compound & symmetry & case & functional & remark & result \\
\hline
TiB$_2$ & P6/mmm & Ta diffusing by the vacancy mechanism, Ti-site substitutional–vacancy pair, vacancy also on the Ti site & optB86b-vdW on r2SCAN geometries & not checked against measurements; activation energies built on it missed their lab check & migration barrier within the (001) plane 7.49 eV; upper bound on the migration barrier for three-dimensional diffusion 10.63 eV; highest transition-state energy among the impurity hops, referenced to the ground-state impurity–vacancy complex 7.49 eV \\
diffusion of the pair of substitutional Sn and a vacancy on Al sites along the (112)[1-10] symmetric tilt grain boundary in θ-CuAl2 & - & - & GGA-PBEsol & not checked against measurements; a lower path may exist & migration barrier E$_m$, [1$\bar{1}$0] direction 1.40 eV; migration barrier E$_m$, [11$\bar{1}$] direction 1.40 eV; minimum migration barrier over directions, relative to the bulk value 0.69 eV; migration barrier in the easiest direction minus the bulk's, plus the segregation energy -0.48 eV \\
periclase (MgO) & - & Sb hopping between interstitial positions, path: the lowest for long-range travel, charge -1 & r²SCAN & not checked against measurements & migration barrier E$_m$ 0.81 eV; volume of migration, defined as +∂E$_m$/∂p 4.4 Å^3; dE_m/dε for in-plane biaxial strain, (001) plane (ε > 0 in tension, min. over orientations) -95 meV/%; strain derivative of the migration barrier for biaxial strain in the (001) plane (tensile positive), maximum over orientations -47 meV/%; minimum strain derivative of the migration barrier over orientations, uniaxial stress along [110] (tensile strain positive) -123 meV/%; (∂E$_m$/∂ε)_max over orientations, uniaxial stress along [110], tension positive 32 meV/% \\
diffusion of the Al vacancy along the coincidence interface of RuAl(110) with N-terminated TiN(111) & - & 13:21 lattice match, 11.3° rotation, strains of 1.7% and -1.2% in TiN & r²SCAN & this method missed its lab check; an idealized interface; not relaxed in its magnetic state & migration barrier E$_m$, [001] direction 2.93 eV; migration barrier E$_m$, [1$\bar{1}$0] direction 2.93 eV; minimum migration barrier over directions, relative to the bulk value 0.32 eV; migration barrier in the easiest direction minus the bulk's, plus the segregation energy -1.73 eV \\
WC & P$\bar{6}$m2 & Ir hopping between interstitial positions & PBEsol on r2SCAN geometries & not checked against measurements & migration barrier within the (001) plane 0.52 eV; upper bound on the migration barrier for three-dimensional diffusion 3.72 eV; formation energy of the highest transition state for Ir migration, referenced to bulk Ir 12.27 eV \\
MoP & P-6m2 & Zr migration by the vacancy mechanism, on Mo's site, paired with a vacancy of Mo & PBEsol on r2SCAN geometries & not checked against measurements; a structure wasn't relaxed in its final electronic state; activation energies built on it missed their lab check & migration barrier within the (001) plane 4.16 eV; upper bound on the migration barrier for three-dimensional diffusion 5.66 eV; highest transition-state energy among the impurity hops, referenced to the ground-state impurity–vacancy complex 3.17 eV \\
TaSi$_2$ & P6$_2$22 & Zr diffusing by the vacancy mechanism, Ta-site substitutional–vacancy pair, vacancy also on the Ta site & r²SCAN & not checked against measurements; an upper bound; activation energies built on it missed their lab check & activation energy for migration in the [001] direction 5.79 eV; upper bound on the migration barrier for three-dimensional diffusion 5.85 eV; highest transition-state energy among the impurity hops, referenced to the ground-state impurity–vacancy complex 4.66 eV \\
NbB$_2$ & P6/mmm & Cr hopping between interstitial positions & RPBE on r2SCAN geometries & not checked against measurements & migration barrier within the (001) plane 1.52 eV; activation energy for migration in three dimensions 2.36 eV; formation energy of the highest transition state for Cr migration, referenced to bulk Cr 8.36 eV; energy of the true interstitial relative to the lowest-energy configuration, in which it occupies a host site 1.46 eV; direct interstitial hopping barrier (no intermediate substitutional configuration) 0.06 eV \\
Nb$_4$N$_3$ & I4/mmm & Li hopping between interstitial positions & RPBE on r2SCAN geometries & not checked against measurements & migration barrier within the (001) plane 1.63 eV; activation energy for migration in three dimensions 2.07 eV; formation energy of the highest transition state for Li migration, referenced to bulk Li 4.94 eV \\
Ta & Im$\bar{3}$m & Fe hopping between interstitial positions & r²SCAN & not checked against measurements; activation energies built on it missed their lab check & activation energy for migration in three dimensions 0.15 eV \\
TiSi & Pnma & vanadium hopping between interstitial positions, axes b < c < a & optB86b-vdW on r2SCAN geometries & not checked against measurements & activation energy for migration in the [010] direction 0.45 eV; activation energy for migration in three dimensions 0.66 eV; formation energy of the highest transition state for V migration, referenced to bulk V 4.80 eV \\
ZrC & Fm$\bar{3}$m & Cd diffusing by the vacancy mechanism, Zr-site substitutional–vacancy pair, vacancy also on the Zr site & r²SCAN & not checked against measurements; an upper bound; a lower path may be missing; activation energies built on it missed their lab check & activation energy for migration in three dimensions 5.04 eV; highest transition-state energy among the impurity hops, referenced to the ground-state impurity–vacancy complex 3.47 eV \\